pristine W(110), surface W atom (bonded to H and 10 W, and to Si of the adsorbate; level with the adsorbate-free surface's top heavy atom; one of 4 alike) beside intact adsorbed Si2H6, surface coverage 0.88 nm⁻²; PBEsol ΔSCF on r²SCAN+rVV10 geometries (remark: its lab check passed, but had no case like this; partly dissociated, with a bond stretched by over 18%; at best metastable, as a reacted form is lower); W 4f7/2 core-level binding energy relative to EF (calibrated against one experimental peak) 31.08 eV; ΔBE(W 4f7/2) vs. the substrate peak -0.32 eV
amorphous In-Ga-Zn oxide (In:Ga:Zn = 3:1:2), O atom (of a hydroxyl; neighbours Zn at 1.92 Å (which has 4 O), Zn at 2.03 Å (5 O), Zn at 2.15 Å (4 O); H at 0.973 Å; 0.97 Å from the defect) at interstitial H (charge +1; as a hydroxyl; nearest metals Zn at 2.4 Å, Zn at 2.5 Å, Zn at 2.7 Å, Zn at 2.8 Å and Ga at 3.1 Å); HSE06 on r²SCAN geometries (remark: such values missed their lab check; a learned potential made the glass); ¹⁷O quadrupolar coupling constant C_Q -5.81 MHz; electric field gradient asymmetry parameter 0.71
beryllium-doped InAlP2 (P-4m2) containing 3.4×10²⁰ cm⁻³ of substitutional Be_Al (3.12% of that sublattice), ordered alloy phase, periodic dopants in the neutral charge state, undoped r2SCAN lattice vectors, spin-orbit effects omitted; TASK on r²SCAN geometries (remark: not checked against measurements); hole–dopant scattering potential (rms matrix element × cell volume) for states 0.48 Å⁻¹ apart and 0.17 eV from the band edge 110 eV Å³
amorphous InGaZnO4 slab bearing 6.9 OH per square nanometer of surface, band of the O-H stretch of hydrogen-bonded OH bonded to Ga and In (one mode per cell) at the reacting site before the step O-H* + O-AlMe2* → (O)2AlMe* + CH4 (earlier: AlMe3 monomer binds at O-H and loses Me as CH4), cell area 1.2 nm²; PBEsol (remark: such values missed their lab check in r2SCAN+rVV10; one small patch, and a learned potential made the glass); harmonic frequency ω 3235 cm^-1
Al vacancy close to the Al0.25Ga0.75N(0001)/Al2O3 interface, 6.0 Å deep in Al0.25Ga0.75N from interface 1, the Ga-polar (0001) face of Al0.25Ga0.75N in contact with Al2O3, 4-fold N coordinated; TASK (remark: one site in one model; shallow levels aren't counted; the defect moves or rebonds away from this site); lowest-energy charge state with the Fermi level at the Al0.25Ga0.75N valence band edge 3 e; equilibrium charge state with EF at the conduction band edge of Al0.25Ga0.75N -3 e
H impurity at the fcc Cu Σ9 (114)[1-10] symmetric tilt GB, interstitial impurity, 3.69 impurity atoms per nm²; LAK + Landauer transport (remark: the same calculation in r2SCAN missed its lab check on pure metals' clean boundaries; a lower structure may exist; may not be converged); solute-induced increase in specific grain boundary resistance 0.11 fΩ m²; AR 0.232 fΩ m²; electron reflection coefficient R (mean) 20.8 %; specific Landauer conductance (per unit area) 0.8952 ×10¹⁵ S/m²
tetragonal TiAlN2 (I41/amd, no. 141), In replacing N (In_N), ordered phase of the alloy; RPBE on r²SCAN geometries (remark: not checked against measurements); In impurity formation energy, referenced to bulk In and N2 12.70 eV
Al(CH3)2Cl adsorbed on Al/Sc-terminated Al3Sc(111) precovered with 2.5 (MeCp) per nm², surface cell area 2.03 nm²; optB88-vdW//rev-vdW-DF2 (remark: the same calculation in rev-vdW-DF2 missed its lab check on clean surfaces; the surface itself rearranges; the layer rearranges into a higher form than its reference, and a lower one may exist; may include a further rebuilding of the surface); surface binding energy of the adsorbate, Eb (negative if bound) -1.00 eV
otherwise clean (110)-oriented AlAs surface, reaction Al(CH3)2* → AlCH3* + CH3* (decomposition of an adsorbed fragment; the group's CH3 moves to a surface Al atom that is bonded to its site, and its Al atom bonds to a surface As atom that is two bonds from its site) at two bonded surface atoms (Al-CH3 and As-Al(CH3)2), 1.36 nm² surface cell; r²SCAN+rVV10 (remark: this method missed its lab check on barriers; the surface rearranged as it relaxed); ΔE‡ (from the start of the path) 0.38 eV; reverse activation barrier Ea(rev) 0.36 eV
amorphous Ga2O3, O atom (neighbours Ga at 1.83 Å (which has 4 O), Ga at 1.85 Å (4 O), Ga at 1.86 Å (5 O); 2.79 Å from the defect) at an O vacancy (charge +2; the missing O was bonded to 2 Ga; nearest metals Ga at 2.5 Å, Ga at 2.9 Å, Ga at 3.2 Å, Ga at 3.4 Å and Ga at 3.6 Å); r2SCAN (remark: such values missed their lab check; a learned potential made the glass; includes a lasting rearrangement of the glass); ¹⁷O quadrupolar coupling constant C_Q 6.53 MHz; electric field gradient asymmetry parameter 0.36
cubic metallic silver (Ag) (Fm-3m, no. 225), vacancy-assisted Os migration, replacing silver, with a silver-site vacancy as its partner; r2SCAN (remark: not checked against measurements); barrier to long-range 3D migration 1.34 eV; maximum saddle-point energy of the dopant-moving jumps, with the lowest dopant–vacancy pair as zero 1.34 eV; impurity–vacancy binding energy (positive if attractive) 0.03 eV
intermediate of the gas-phase ligand exchange Si(CH3)3(N(CH3)2) + SiCl(CH3)3 → SiCl(CH3)2(N(CH3)2) + Si(CH3)4, singlet, whose only reacting bonds are the old Si-C and the new Si-C; PW6B95-D3(BJ)//ωB97X-D3(BJ) (remark: not checked against measurements); enthalpy change from the free reactants at 298 K 182.4 kJ mol⁻¹
SiO2(101) (α-cristobalite, 4.9 single silanols/nm²), gain peak (mostly the O-H stretch of hydrogen-bonded OH bonded to Hf) in the infrared difference spectrum (after less before, reacting groups only, field normal to the surface, 20 cm-1 line width) of the step O-HfBr3* + H2O → O-HfBr2(OH)* + HBr (earlier: HfBr4 binds at O-H and loses Br as HBr), cell area 1.6 nm²; r²SCAN+rVV10 (remark: not checked against measurements; the product may have lower forms); IR intensity gain per cell, expressed as a single line of equal peak height 40 km/mol
SiCl3CH3* on NiSi(010) (Ni/Si termination, cell with b < a < c); rev-vdW-DF2; carbon–hydrogen bond length in the adsorbate 1.10 Å; carbon–silicon bond length in the adsorbate 1.84 Å; longest silicon-chlorine bond length in the adsorbate 2.07 Å
amorphous In-Ga oxide (In:Ga = 1:5), O atom (neighbours Ga at 1.81 Å (which has 4 O), Ga at 1.91 Å (4 O), Ga at 2.01 Å (6 O); 3.63 Å from the defect) at an O vacancy (charge 0; the missing O was bonded to 3 Ga; nearest metals Ga at 1.4 Å, Ga at 1.8 Å, Ga at 2.2 Å, Ga at 3.4 Å and Ga at 3.4 Å), 1 eV broadening, energy scale calibrated to ZnO's measured peak; LAK with a full core hole on r²SCAN geometries (remark: such values missed their lab check; a learned potential made the glass); O K-edge XANES onset energy at σ = 0.25 Mb 532.39 eV; centre of gravity of the oxygen K-edge X-ray absorption spectrum over 528–548 eV 539.14 eV; photon energy of the 1st of 4 absorption maxima at the oxygen K edge 533.9 eV; O K-edge photoabsorption peak location (no. 2 of 4) 535.7 eV; oxygen K-edge NEXAFS peak position (3rd peak out of 4) 540.2 eV; E_peak (O K-edge XAS, peak 4 of 4) 542.8 eV
Mo(110)/a-Al2O3/Mo(110) stack with 6.2 extra O atoms per nm², Mo atom (bonded to 3 O at 2.18 to 2.40 Å and 7 Mo at 2.63 to 3.29 Å; 3.1 Å from the defect's centre; in the electrode's outer plane) at La on Mo's site (0.6 Å outside the electrode's outer plane) in a stack; LAK ΔSCF on r²SCAN geometries (remark: atoms' shifts narrowly missed their lab check; one small model of the interface; the stack has a lower, rebuilt form); ΔEB(Mo 3d) relative to the same atom in the defect-free system -0.18 eV
amorphous In-Zn mixed oxide with a molar In-to-Zn ratio of 1:3, 10 O atoms (those within 4 Å of the defect) at interstitial H (charge -1; as H on metal; nearest metals Zn at 1.7 Å, In at 1.9 Å, Zn at 2.2 Å, In at 2.5 Å and Zn at 2.9 Å); r2SCAN (remark: not checked against measurements; a learned potential made the glass; usually not the lowest form at this charge; without the cell's charged background, about 0.2 eV higher per unit of positive charge); site-averaged initial-state O 1s CLBE shift relative to the same sites without the defect -0.20 eV
triclinic ordered GeSe0.25S0.75 (P-1, no. 2), Zr replacing Ge (Zr_Ge), ordered alloy, 2i site coordinated by 2 S and 1 Se, mean distance 2.48 Å; r²SCAN+rVV10 with HSE06 band edges; zero-phonon line for electron capture in charge state +2 0.98 eV; reorganization energy for electron capture by the q = +2 defect 0.22 eV; mean energy of the phonons coupled to electron capture by a center of charge +2 20 meV; lower limit of the Huang-Rhys parameter for electron capture at q = +2 10.8; classical energy barrier to non-radiative electron capture by the defect in charge state +2 0.67 eV; photoluminescence linewidth at 300 K for recombination of a conduction-band electron with the defect in charge state +2 0.26 eV
cubic nickel monoaluminide (NiAl) (Pm-3m, no. 221), C-O pair (both atoms off-center substitutionals on Ni sites), CsCl structure type, 108-site cell, pair separation 5.20 Å (site separation 4.96 Å), no common host neighbour, C with 1 Ni and 4 Al neighbours, O with 4 Al and 1 Ni neighbours; PBEsol on rescaled r²SCAN geometries (remark: not checked against measurements; the lone C has another site of nearly the same energy; may include binding to the vacancies beside the guests); Eb (positive if bound) 0.074 eV
c-elemental silicon, Ge–Cu defect pair (Ge_Si–Cu_i), charge 0, spin 1/2, about C2v symmetry, nucleus: Si with 4 Si at 2.35 to 2.36 Å, 4.8 Å from the atom with the most spin, mean of 2 alike; r²SCAN on HSE06 geometries (remark: probably depends on the cell's size; the isotropic part lacks core polarization); ²⁹Si a_iso -57.6 MHz; silicon-29 dipolar hyperfine coupling constant (A∥ − A_iso)/2 -1.87 MHz
(001)-oriented monoclinic HfO2 between two (111)-oriented TiN electrodes, O atom (bonded to 3 Hf at 2.02 to 2.20 Å; 2.4 Å from the defect's centre; 3.2 Å into the monoclinic HfO2(001) from the electrode's outer plane) at an O vacancy (0.9 Å outside the electrode's outer plane) in a stack; LAK ΔSCF on r²SCAN geometries (remark: atoms' shifts narrowly missed their lab check; one small model of the interface; the shift's zero is unsure by a few tenths of an eV); O 1s binding energy shift referenced to the average in defect-free monoclinic HfO2(001) at 3–5.5 Å from the metal -0.29 eV
cubic carborundum (SiC) (F-43m, no. 216), substitutional P on the C site at the Si core of the Lomer edge dislocation, Burgers vector 1/2⟨110⟩, line along ⟨110⟩, glide plane (001), core structure: 5/7 ring, one defect per 12.3 Å of line; dielectric-dependent r²SCAN hybrid on r²SCAN geometries (remark: the same calculation in r2SCAN missed its lab check in Si; the crystal between the cell's cores is strongly sheared); dislocation binding energy of the defect with charge +1, positive if attractive 3.27 eV
amorphous In-Ga-Zn-O (In:Ga:Zn = 2:1:2), O atom (bonded to 2 In and 2 Zn; 3.23 Å from the defect) at an O vacancy with one H 2.9 Å away (charge -1; as H on metal; the missing O was bonded to 2 Ga and 1 Zn; the metals nearest to the vacant site are In at 2.1 Å, In at 2.1 Å, Zn at 2.2 Å, Zn at 3.3 Å and Ga at 3.4 Å); r2SCAN (remark: not checked against measurements; a learned potential made the glass; it may ionize in a larger cell; metals trap two of the electrons, and in HSE06 such forms are almost never as stable as charge +1; includes a lasting rearrangement of the glass; without the cell's charged background, about 0.2 eV higher per unit of positive charge; with the core hole its sign may differ); initial-state oxygen 1s core-electron binding energy minus its mean value in the film without defects 0.25 eV; initial-state O 1s core-level binding energy shift relative to the same atom in the defect-free structure 0.03 eV
diffusive transport of fluorine along the Rh(111)/TiN(111) coincidence interface (TiN terminated by N), 16:13 coincidence cell, rotation angle 13.9°, TiN strained by -0.4% and -0.4%; RPBE (remark: the same calculation in r2SCAN missed its lab check; an idealized interface; metastable, as the host can rebuild around the defect; some host atoms leave their sites in the lowest form); activation energy in the easiest direction minus the bulk value -0.66 eV; activation energy in the easiest direction minus the bulk value, plus the segregation energy -2.51 eV